Formula, Symmetry, Case, Theory, Remark, Result
the reaction cyclo[CH2CH2CH2CH2CH2]* → cyclo[CH2CH2CH2CH2CH]* + H* on Si-terminated CoSi2(111), -, -, RPBE//rev-vdW-DF2, -, energy of the transition state relative to the gas-phase reactant 1.56 eV
rutile TiO2, "P42/mnm, tetragonal", Mn at an interstitial site, r2SCAN with HSE06 band edges, a lower state may be missing; less sure for a partly filled d or f shell; a charge may not be stable; the host's gap is unsure, transition level above valence band (+6/+4) 0.29 eV; transition level below conduction band (+6/+4) 3.08 eV
N(CH3)3(a) → CH3N(CH2)CH3(a) + H(a) on the Ir(111) facet, -, -, harmonic transition-state theory on RPBE//rev-vdW-DF2, -, "log10 of the forward rate constant in s⁻¹ (200 °C) 4.5; log10 of the forward rate constant in s⁻¹ (300 °C) 6.0; log10 of the forward rate constant in s⁻¹ (400 °C) 7.0; log10 of the backward rate constant in s⁻¹ (300 °C, per site at unit coverages) 3.8; log10 of the reaction probability per collision from the gas (300 °C) -10.8"
"atomic Cl adsorbed on dried amorphous SiO2, with strained, exposed Si and 1.4 free OH per nm²", -, adsorbate density 0.69 nm^-2, HSE06-D3//r2SCAN+rVV10, "the same calculation in r2SCAN+rVV10 missed its lab check; one small patch, and a learned potential made the glass; the surface is metastable, as it has a lower form", adsorption energy (negative if bound) -0.84 eV; adsorption energy (against half a free Cl2 molecule) 0.47 eV
cubic AlAgLi2, "F-43m, cubic", cell and coordinates from the r²SCAN meta-GGA, HSE06 + Boltzmann transport with a constant mean free path, not checked against measurements, "transverse orbital magnetoresistance Δρ/ρ (averaged over three axes, with field times mean free path at 100 T nm) 0.48 %; transverse orbital magnetoresistance Δρ/ρ (averaged over three axes, with field times mean free path at 1000 T nm) 17 %; longitudinal orbital magnetoresistance Δρ/ρ (averaged over three axes, with field times mean free path at 100 T nm) 0.24 %; longitudinal orbital magnetoresistance Δρ/ρ (averaged over three axes, with field times mean free path at 1000 T nm) 8.6 %"
clean Al(100) surface after uptake of 18.9 O atoms/nm², -, surface unit cell of 1.27 nm², r2SCAN+rVV10, "a rebuilt layer, which a real surface needn't reach", mean Bader charge before the modification (surface Al bonded to 2 O of the added atoms) 0.00 e; mean length of the intact back bonds to Al before the modification (surface Al bonded to 2 O of the added atoms) 2.832 Å; mean length of the intact back bonds to Al after the modification (surface Al bonded to 2 O of the added atoms) 2.967 Å
SiHCH3(a) → SiCH3(a) + H(a) on the Ni(111) facet, -, -, RPBE//rev-vdW-DF2, "a stray imaginary mode, so a lower structure may lie near; no saddle was found on the path", energy of the proposed path's top above the adsorbed reactant 0.01 eV
"pair of bare Cu(111) and, as its reference, amorphous Ta2O5 with 4.7 OH/nm²", -, "initial uptake of HfCl4 after the inhibitor 3-hexyne (100 Pa; a full layer wherever it stays), at 10 Pa precursor", transition-state theory on rev-vdW-DF2//r2SCAN+rVV10 (no better than guessing on published processes), "this method missed its lab check on sticking probabilities; first steps on ideal surfaces, not a film's selectivity; one patch of a glass that a learned potential made; the limits are for a further step that takes 1 s or no time; the slab has a lower form; this approach missed its lab check on selectivity; uptake on Cu(111) is rough; uptake on Ta2O5 may be too high", lower limit of log10 of the uptake rate on Cu(111) over that on Ta2O5 (150 °C) -8.8; lower limit of log10 of the uptake rate on Cu(111) over that on Ta2O5 (250 °C) -13.7; lower limit of log10 of the uptake rate on Cu(111) over that on Ta2O5 (350 °C) -11.1; upper limit of log10 of the uptake rate on Cu(111) over that on Ta2O5 (150 °C) 0.0; upper limit of log10 of the uptake rate on Cu(111) over that on Ta2O5 (250 °C) -2.5; upper limit of log10 of the uptake rate on Cu(111) over that on Ta2O5 (350 °C) -0.1
"Si dangling bond (backed by one Ge, one O and one Si) near the interface of HfO2/SiO2 on Si0.5Ge0.5(001) strained to Si", -, "0.7 Å into the Si0.5Ge0.5 from interface 1, the upper (001) face of Si0.5Ge0.5 against SiO2, total charge 0, reaction: Si• + H2O → Si-OH + H", HISS + transition-state theory with a kT/h prefactor, "one path at one site in one model; the molecule starts bonded to another atom; the released atom ends up bonded, not free; not checked against measurements", log10 of the zero-point-corrected forward rate per second (at 125 °C) -15.7; log10 of the zero-point-corrected forward rate per second (at 400 °C) -3.8
aqueous-phase scission of the silicon–oxygen bond in Si(OSiH3)2F-OSiH3 (a molecular model for SiO2) by H2O2 (whose oxygen–oxygen bond stays intact), -, "associative attack at 1 molar etchant, with 3 more water molecules included explicitly", r2SCAN-D4/SMD//B3LYP-D4, "this method missed its lab check; in ωB97M-V/SMD it lies below a neighboring minimum, so is no barrier from that side", "Gibbs energy of the first transition state relative to the separated reactants (Si-O forms and H transfer, 25 °C) 44.0 kJ/mol"
gas-phase ion-pair formation e⁻ + PH2(NEt2) → PH(NEt2)⁺ + H⁻ + e⁻, -, -, CCSD(T)//ωB97X-D3(BJ), not checked against measurements, thermochemical threshold energy at 0 K 8.82 eV
isolated neutral Al–P atom pair, -, "lowest electronic state found, relative to the separated-atom limit", scalar-relativistic Hartree-Fock, not checked against measurements, interaction energy (0.125 Å apart) 9992.2 eV; interaction energy (0.15 Å apart) 7354.0 eV; interaction energy (0.2 Å apart) 4309.3 eV; interaction energy (0.25 Å apart) 2709.3 eV; interaction energy (0.3 Å apart) 1811.5 eV; interaction energy (0.35 Å apart) 1282.0 eV
isolated neutral H–Xe atom pair, -, "classical trajectories on the repulsive branch of the lowest potential curve found, Xe impinging on stationary H, laboratory impact energy", scalar-relativistic r2SCAN, not checked against measurements, nuclear stopping cross section (at 13125 eV) 266 eV Å²; nuclear stopping cross section (at 39375 eV) 356 eV Å²; nuclear stopping cross section (at 131251 eV) 430 eV Å²; nuclear stopping cross section (at 393753 eV) 416 eV Å²
"gas-phase electron–ZrCl(OH)3 collision process yielding the Zr(OH)3⁺ fragment ion, a neutral Cl atom and 2 free electrons", -, -, B2GP-PLYP-D3(BJ)//ωB97X-D3(BJ), not checked against measurements, thermochemical threshold energy at 0 K 11.51 eV
alpha-Al2O3, R-3c, "C on Al's site next to Ge on Al's site, charge +2", r²SCAN, such values missed their lab check, initial-state O 1s binding-energy shift from the perfect crystal (mean over 3 atoms 1.7 Å from the defect's centre) 0.33 eV; initial-state O 1s binding-energy shift from the perfect crystal (mean over 3 atoms 2.1 Å from the defect's centre) 3.24 eV; initial-state O 1s binding-energy shift from the perfect crystal (mean over 3 atoms 3.1 Å from the defect's centre) 0.85 eV; initial-state O 1s binding-energy shift from the perfect crystal (mean over 3 atoms 4.2 Å from the defect's centre) 0.81 eV; initial-state O 1s binding-energy shift from the perfect crystal (mean over 2 atoms 4.3 Å from the defect's centre) 0.88 eV
gas-phase reaction SnH3(CF3) → SnH2 + CHF3, -, -, transition-state theory on ωB97M-V//PBE0-D3(BJ), not checked against measurements, log10 of the high-pressure rate constant in s⁻¹ (200 °C) -13.0; log10 of the high-pressure rate constant in s⁻¹ (300 °C) -8.3; log10 of the high-pressure rate constant in s⁻¹ (400 °C) -5.0